DFT results

H_i in amorphous InGaZnO4 with a low mass density of 5.24 g/cm³, averaged over the O sites of 1 In + 3 Zn type; DFT (r2SCAN) (remark: a learned potential made the glass; not checked against measurements); relative energy with respect to the average oxygen site, charge +1 -0.05 eV
amorphous SiO2 surface with an OH density of 4.1 nm⁻², reaction [C2H3O2]* + Mo(PhEt)2 → [C2H3O2]Mo(PhEt)* + PhEt (Mo(PhEt)2 = bis(ethylbenzene)molybdenum) at a full inhibitor layer of acetic acid (bound by AcOH + OH* → C2H3O2* + H2O; 3.4 per nm²), less one molecule per cell,, A = 1.45 nm² per cell; HSE06-D3(BJ)//r2SCAN+rVV10 (remark: not checked against measurements; from a constrained structure, not a true saddle; one patch of a glass that a learned potential made; the constraint may raise the top; the products lie above the transition state; the slab has a lower form); transition-state level, with the zero of energy at the separated reactants 1.03 eV